{"formula": "Ca2As", "sg": "I4/mmm", "case": "(001) surface", "xc": "r2SCAN", "ionization potential [eV]": 2.1}
{"formula": "Zr8CTe6", "sg": "C2/m", "case": "spin-unpolarized", "xc": "r2SCAN", "energy of formation [eV per atom]": -0.9}
{"formula": "KAlC2N4", "sg": "I-42d", "case": "N monovacancy", "xc": "the study of a defect in DD-RSH-CAM (with r2SCAN+rVV10's lattice and size correction)", "anion vacancy's donor level below the conduction-band bottom, by DD-RSH-CAM [eV]": 3.42, "defect's acceptor level by DD-RSH-CAM, above the valence-band top [eV]": 6.65, "defect's deepest level by DD-RSH-CAM, from the nearer band edge [eV]": 3.42}
{"formula": "Hg2CdTe2Se", "sg": "Cmc21", "xc": "r2SCAN+rVV10", "energy of formation [eV per atom]": -0.3}
{"formula": "ordered LiSrSb0.75As0.25", "sg": "Pm", "xc": "r2SCAN", "shear modulus [GPa]": 27, "Young's modulus [GPa]": 66}
{"formula": "LiMg2InO4", "sg": "I4/mmm", "xc": "G0W0 with the Bethe-Salpeter equation (from r2SCAN)", "energy of the lowest direct exciton by G0W0 and the Bethe-Salpeter equation [eV]": 5.59, "calculated binding energy of the exciton that the optical gap counts [eV]": 0.36}
{"formula": "TaAl2LiO6", "sg": "R3", "xc": "r2SCAN", "density [g/cm³]": 5.91, "cohesive energy [eV/atom]": 6.45}
{"formula": "HfSbN", "sg": "Cmcm", "xc": "r2SCAN", "energy of formation [eV per atom]": -1.1}
{"formula": "CdTa3P2S2", "sg": "P-62m", "xc": "r2SCAN", "mean surface energy of the equilibrium shape [J/m²]": 0.68, "share of the equilibrium shape on its main form of face [%]": 73, "flatness of the equilibrium shape": 4.99, "elongation of the equilibrium shape": 1, "sphericity of the equilibrium shape": 0.61, "formation energy of a 5 nm particle [eV per atom]": -0.835}
{"formula": "Bi2Ni2O7", "sg": "Fd-3m", "xc": "r2SCAN", "energy of formation [eV per atom]": -1.0}
{"formula": "ordered Hf0.5Zr0.5O2", "sg": "P-1", "xc": "r2SCAN, of the electrons alone, at long wavelengths", "birefringence": 0.091, "refractive index": 2.168}
{"formula": "In14Hg6BaSe14", "sg": "P-6", "xc": "r2SCAN+rVV10", "net moment [μB per atom]": 0.0}
{"formula": "Nb3Pb2CsO10", "sg": "Pmc2_1", "xc": "HSEsol", "net moment [μB per atom]": 0.0}
{"formula": "ordered Hg0.25Zn0.75Se0.5S0.5", "sg": "C2", "xc": "r2SCAN", "volume [Å³ per atom]": 23}
{"formula": "BiLa3O6", "sg": "R-3", "xc": "r2SCAN", "shear modulus [GPa]": 41, "Young's modulus [GPa]": 110}
{"formula": "LaSb3O14P2", "sg": "R-3m", "xc": "r2SCAN+rVV10", "shear modulus [GPa]": 48, "Young's modulus [GPa]": 127}
{"formula": "BiO2", "sg": "F-43m", "xc": "HSE06", "calculated band gap [eV]": 0.5, "observed": "BiO2 (monoclinic, C2/c): optical gap 2.0 eV (powder, UV-Vis diffuse reflectance)"}
{"formula": "W4Cu2O13(100) surface", "sg": "P-1", "xc": "r2SCAN", "surface energy [J/m²]": 0.4}
{"formula": "Mo3AgO10", "sg": "P2/c", "xc": "HSE06", "largest atomic moment [μB]": 0.55, "magnetisation [T]": 0.06}
{"formula": "Cd2SbI", "sg": "I-42d", "case": "interstitial H", "xc": "r2SCAN+rVV10, against HSE06's band edges", "defect's donor level, below the conduction-band bottom [eV]": 0.43, "defect's acceptor level, above the valence-band top [eV]": 1.02, "defect's deepest level, from the nearer band edge [eV]": 0.43, "formation energy of interstitial H⁺ at the valence-band top [eV]": 0.63}
{"formula": "Lu2O2Te", "sg": "I4/mmm", "xc": "r2SCAN", "volume [Å³ per atom]": 18}
{"formula": "Ta3SbO9", "sg": "Pnma", "xc": "r2SCAN", "bulk modulus [GPa]": 120}
{"formula": "Ho2ScHfB8", "sg": "P6/mmm", "case": "(10-14) surface", "xc": "r2SCAN", "surface energy [J/m²]": 2.3}
{"formula": "TaY4N5(130) surface", "sg": "I4", "xc": "r2SCAN", "work function [eV]": 1.7}